We ran r²SCAN+rVV10 on C13H16N2O3Pd (P-1) and found that its average Bader charge of N is -1.36 e, its average Bader charge of H is 0.09 e, its average Bader charge of Pd is 0.75 e, its average Bader charge of C is 0.32 e and its average Bader charge of O is -1.21 e.
We ran r²SCAN+rVV10 on Cs$_3$Sc$_3$PaSe$_8$ (R$\bar{3}$m) and found that its average Bader charge of Cs is 0.79 e, its average Bader charge of Sc is 1.82 e, its average Bader charge of Pa is 2.09 e and its average Bader charge of Se is -1.24 e.
When C5H5N5O5 (C2/c) is calculated with r²SCAN+rVV10, the average Bader charge of C is 0.62 e, the average Bader charge of H is 0.46 e, the average Bader charge of O is -0.54 e and the average Bader charge of N is -0.53 e.
When Sr2MgF6 (P21/c) is calculated with r2SCAN, the average Bader charge of Sr is 1.73 e, the average Bader charge of Mg is 1.78 e and the average Bader charge of F is -0.87 e.
When Ca$_5$Si$_2$As$_6$ (Pbam) is calculated with r2SCAN, the average Bader charge of Ca is 1.43 e, the average Bader charge of Si is 0.85 e and the average Bader charge of As is -1.47 e.
We ran r²SCAN+U on K$_3$ZnFe$_2$F$_9$ (C2) and found that its average Bader charge of K is 0.90 e, its average Bader charge of Zn is 1.52 e, its average Bader charge of Fe is 1.59 e and its average Bader charge of F is -0.82 e.
We ran r2SCAN on TiNi$_6$Al$_6$ (Immm) and found that its average Bader charge of Ti is 1.23 e, its average Bader charge of Ni is -1.69 e and its average Bader charge of Al is 1.48 e.
When HfMn$_2$Ge$_2$ (I4/mmm) is calculated with r2SCAN, the average Bader charge of Hf is 1.59 e, the average Bader charge of Mn is 0.28 e and the average Bader charge of Ge is -1.08 e.
We ran r2SCAN on Li$_2$TcF$_6$ (P$\bar{3}$1m) and found that its average Bader charge of Li is 0.92 e, its average Bader charge of Tc is 2.45 e and its average Bader charge of F is -0.72 e.
We ran r²SCAN+rVV10 on KAgTeI$_6$ (P312) and found that its average Bader charge of K is 0.83 e, its average Bader charge of Ag is 0.41 e, its average Bader charge of Te is 0.94 e and its average Bader charge of I is -0.36 e.
When KNp(SO$_4$)$_2$ (P$\bar{1}$) is calculated with r²SCAN+U, the average Bader charge of K is 0.90 e, the average Bader charge of Np is 2.36 e, the average Bader charge of S is 4.08 e and the average Bader charge of O is -1.43 e.
When CrNb$_3$(PO$_4$)$_6$ (R3) is calculated with r²SCAN+U, the average Bader charge of Cr is 2.06 e, the average Bader charge of Nb is 3.04 e, the average Bader charge of P is 3.92 e and the average Bader charge of O is -1.44 e.
When ScPd$_2$ZnGa$_2$ (P$\bar{3}$m1) is calculated with r2SCAN, the average Bader charge of Sc is 1.59 e, the average Bader charge of Pd is -0.96 e, the average Bader charge of Zn is 0.24 e and the average Bader charge of Ga is 0.04 e.
We ran r²SCAN+U on Ca$_2$SnVO$_6$ (P2$_1$/c) and found that its average Bader charge of Ca is 1.60 e, its average Bader charge of Sn is 2.55 e, its average Bader charge of V is 2.24 e and its average Bader charge of O is -1.33 e.
When delafossite platinum cobalt oxide is calculated with r²SCAN+U, the average Bader charge of Co is 1.49 e, the average Bader charge of Pt is 0.49 e and the average Bader charge of O is -0.99 e.
When K$_2$PdBr$_4$Cl$_2$ (C2/m) is calculated with r²SCAN+rVV10, the average Bader charge of K is 0.87 e, the average Bader charge of Pd is 0.82 e, the average Bader charge of Br is -0.39 e and the average Bader charge of Cl is -0.49 e.